Calculated properties

Al3B2P4As [Cm], indium incorporated on the aluminum sublattice (next to 1 As and 3 P), 1 out of 21 by HSE (remark: doubtful: the cell isn't fully relaxed) → substitution energy E_sub 1.2 eV
Mg4Pd3In [P4/mmm], silver incorporated on the magnesium sublattice, 1 out of 16 by r²SCAN → substitution energy E_sub 0.7 eV